When ordered Sn0.5Ge0.5Se2 (No. 164) ([0001]–[1-100] shear strain: +3%) is calculated with PBE+D3(BJ), the nearest-neighbor distance averaged over all atoms is 2.656 Å, the minimum first-shell distance around Se is 2.589 Å and the longest Se–neighbour distance in the first coordination sphere is 2.712 Å.